Simulation summary

a collision-limit estimate on CCSD(T)//PBE0-D3(BJ) run on the gas-phase reaction InH2(OH) → InH(OH) + H (remark: not checked against measurements) finished: log10 of an upper bound on the high-pressure rate constant in s⁻¹ (200 °C) = -15.7, log10 of an upper bound on the high-pressure rate constant in s⁻¹ (300 °C) = -10.1, log10 of an upper bound on the high-pressure rate constant in s⁻¹ (400 °C) = -6.1
a collision-limit estimate on r²SCAN-D4//PBE0-D3(BJ) run on the gas-phase reaction [CuH]2 → 2 CuH (remark: not checked against measurements) finished: log10 of an upper bound on the high-pressure rate constant in s⁻¹ (200 °C) = -0.7, log10 of an upper bound on the high-pressure rate constant in s⁻¹ (300 °C) = 2.1, log10 of an upper bound on the high-pressure rate constant in s⁻¹ (400 °C) = 4.0
a collision-limit estimate on ωB97M(2)//PBE0-D3(BJ) run on the gas-phase reaction CoCp(chd) → CoCp + chd, chd: 1,3-cyclohexadiene (remark: not checked against measurements; far from the other functionals) finished: log10 of an upper bound on the high-pressure rate constant in s⁻¹ (200 °C) = -26.9, log10 of an upper bound on the high-pressure rate constant in s⁻¹ (300 °C) = -18.7, log10 of an upper bound on the high-pressure rate constant in s⁻¹ (400 °C) = -13.0
a collision-limit estimate on r²SCAN-D4//PBE0-D3(BJ) run on gas-phase reaction SiH3(OCH2CF3) → SiH3 + OCH2CF3 (remark: not checked against measurements) finished: log10 of an upper bound on the high-pressure rate constant in s⁻¹ (200 °C) = -28.6, log10 of an upper bound on the high-pressure rate constant in s⁻¹ (300 °C) = -20.3, log10 of an upper bound on the high-pressure rate constant in s⁻¹ (400 °C) = -14.5
a collision-limit estimate on PBE0-D3(BJ) run on the gas-phase reaction Ge(NH2)2 → Ge(NH2) + NH2 (remark: not checked against measurements) finished: log10 of an upper bound on the high-pressure rate constant in s⁻¹ (200 °C) = -20.2, log10 of an upper bound on the high-pressure rate constant in s⁻¹ (300 °C) = -13.6, log10 of an upper bound on the high-pressure rate constant in s⁻¹ (400 °C) = -9.0
a collision-limit estimate on ωB97M(2)//PBE0-D3(BJ) run on gas-phase reaction TiCl3Br → TiCl3 + Br (remark: not checked against measurements) finished: log10 of an upper bound on the high-pressure rate constant in s⁻¹ (200 °C) = -18.1, log10 of an upper bound on the high-pressure rate constant in s⁻¹ (300 °C) = -12.0, log10 of an upper bound on the high-pressure rate constant in s⁻¹ (400 °C) = -7.8
a collision-limit estimate on r²SCAN-D4//PBE0-D3(BJ) run on gas-phase reaction [Mo(OMe)4]2 → 2 Mo(OMe)4 (remark: not checked against measurements; a ground state's spin is unsure) finished: log10 of an upper bound on the high-pressure rate constant in s⁻¹ (200 °C) = -0.3, log10 of an upper bound on the high-pressure rate constant in s⁻¹ (300 °C) = 3.0, log10 of an upper bound on the high-pressure rate constant in s⁻¹ (400 °C) = 5.2
a collision-limit estimate on ωB97M(2)//PBE0-D3(BJ) run on gas-phase reaction BBr → B + Br (remark: not checked against measurements) finished: log10 of an upper bound on the high-pressure rate constant in s⁻¹ (200 °C) = -31.6, log10 of an upper bound on the high-pressure rate constant in s⁻¹ (300 °C) = -23.4, log10 of an upper bound on the high-pressure rate constant in s⁻¹ (400 °C) = -17.6